Computed values

* orthorhombic Hf6 Pt1 Zn5 (Immm): r2SCAN unscreened Drude plasma energy 2.61 eV, minimum unscreened ħω_p over polarizations 2.27 eV, ħω of the lowest plasmon 15.94 eV, fraction of incident sunlight absorbed by an opaque specimen 43 %, daylight transmittance of a 10 nm film 22 %, hyperbolic spectral bandwidth Δ(ħω) 0.00 eV